First-principles data

* Ca3Ti2O7 (I4/mmm): r2SCAN meta-GGA cell volume per atom 12 Å³/atom
* ScPtCu (P-62m): r2SCAN meta-GGA calculated E<sub>g</sub> 0.0 eV
* trigonal CaC<sub>2</sub> (P3<sub>1</sub>21, #152): HSE06 hybrid DFT calculated smallest valence-to-conduction band separation at the same k-point 4.00 eV
* hexagonal NbMnSi (P-62m, #189), double counting: fixed, kelvin: 600: PBEsol+DMFT at 600 K with a fixed double counting magnetic-ion contribution to the states at the poorer edge of the DMFT gap (0 if there is no gap or a wide band sets it) 0.0 %, DMFT average long-lived local moment per Mn atom 1.6 μB
* trigonal MnTe (P-3m1, #164): r2SCAN+rVV10 density 5.06 g/cm3, cohesion energy 3.53 eV/atom; vs lab value: MnTe (P63/mmc): cohesive energy 585 kJ/mol (heats of formation); MnTe (hexagonal, P63/mmc): density 6 g/cm³ (298 K)
* tetragonal BaAlGeBi (I4/mmm, #139): r2SCAN meta-GGA density 6.31 g/cm3, E<sub>hull</sub> (compound itself excluded from the hull) 36 meV/atom, cohesion energy 3.52 eV/atom, total DOS at the Fermi energy 0.20 per eV per atom
* Ca2Hf3O8 (C2/m): r2SCAN meta-GGA calculated E<sub>g</sub> 4.7 eV
* monoclinic K<sub>2</sub>TiS<sub>3</sub> (C2/m, #12): DFT (PBE) cell volume per atom 24 Å³/atom
* tetragonal Cs<sub>6</sub>PtSeI<sub>2</sub> (P4mm, #99): r2SCAN+rVV10 E<sub>hull</sub> (compound itself excluded from the hull) 55 meV/atom
* CrVO4-type AlPO<sub>4</sub>: HSE06 hybrid DFT calculated E<sub>g</sub> 7.3 eV; vs lab value: AlPO4 (phase not stated): optical gap 8.1 eV
* cubic Cs<sub>2</sub>NaIrH<sub>6</sub> (Fm-3m, #225): DFT (PBE) magnetic moment per atom 0.0 μ_B/atom
* rhombohedral LuHCl (R-3m, #166): vdW-DF3-opt2 cell volume per atom 17 Å³/atom
* Hf3EuLaN5 (R3m): r2SCAN meta-GGA density 11.03 g/cm3, E<sub>hull</sub> (compound itself excluded from the hull) 2 meV/atom, cohesion energy 6.72 eV/atom, total DOS at the Fermi energy 0.27 per eV per atom
* Hg(SCN)Cl (Pnma): r2SCAN+D4 calculated smallest valence-to-conduction band separation at the same k-point 2.79 eV
* SrMo6Se2S6 (R-3): r2SCAN meta-GGA formation energy -1.0 eV/atom
* tetragonal ZrCuSi<sub>2</sub> (P4/nmm, #129): r2SCAN meta-GGA calculated E<sub>g</sub> 0.0 eV
* tetragonal Na<sub>2</sub>TiN<sub>2</sub> (P4/nmm, #129): r2SCAN meta-GGA magnetic moment per atom 0.0 μ_B/atom
* monoclinic Rb<sub>2</sub>Mn<sub>3</sub>S<sub>4</sub> (Cm, #8): r2SCAN meta-GGA density 3.53 g/cm3, E<sub>hull</sub> (compound itself excluded from the hull) 32 meV/atom, cohesion energy 3.84 eV/atom; vs lab value: Rb2Mn3S4 (orthorhombic, Cs2Mn3S4 type, Ibam): density 3.37 g/cm³ (single crystal, pycnometry)
* orthorhombic Li<sub>2</sub>BaTe<sub>2</sub> (Pnma, #62): r2SCAN+rVV10 magnetic moment per atom 0.0 μ_B/atom
* AcPtSb (F-43m): r2SCAN+rVV10 formation energy -1.1 eV/atom
* rhombohedral PbBi<sub>2</sub>S<sub>4</sub> (R-3m, #166): r2SCAN+rVV10 calculated E<sub>g</sub> 1.1 eV
* triclinic MnV<sub>2</sub>O<sub>7</sub> (P-1, #2): r2SCAN+U density 2.83 g/cm3, E<sub>hull</sub> (compound itself excluded from the hull) 34 meV/atom
* tetragonal CsCoO<sub>2</sub> (I4<sub>1</sub>/amd, #141): r2SCAN+U density 4.97 g/cm3, E<sub>hull</sub> (compound itself excluded from the hull) 48 meV/atom
* orthorhombic ZrTiI<sub>4</sub> (Pmn2<sub>1</sub>, #31): r2SCAN+rVV10 magnetic moment per atom 0.0 μ_B/atom